{"formula": "AcPtSb", "sg": "P63/mmc", "xc": "r2SCAN", "ΔHf [eV per atom]": -1.32}
{"formula": "potassium mercury fluoride (KHg2F6)", "sg": "R32, rhombohedral", "xc": "PBEsol", "ΔHf [eV per atom]": -1.61}
{"formula": "tungsten molybdenum oxide (WMoO3)", "sg": "R3c, rhombohedral", "xc": "r2SCAN+U", "ΔHf [eV per atom]": -1.74}
{"formula": "scandium niobium oxide (ScNb3O6)", "sg": "P6322, hexagonal", "xc": "r2SCAN", "ΔHf [eV per atom]": -2.93}
{"formula": "tantalum niobium oxide (Ta6Nb4O7)", "sg": "P4/mmm, tetragonal", "xc": "PBEsol", "ΔHf [eV per atom]": -1.70}
{"formula": "hafnium niobium nitride (HfNbN3)", "sg": "R-3, rhombohedral", "xc": "HSE06+D3", "ΔHf [eV per atom]": -1.32}
{"formula": "Li2NiHfO4", "sg": "P2/m", "xc": "r2SCAN+U", "ΔHf [eV per atom]": -2.56}
{"formula": "magnesium gallium nitride (Mg3GaN)", "sg": "Pm-3m, cubic", "xc": "PBEsol", "ΔHf [eV per atom]": -0.41}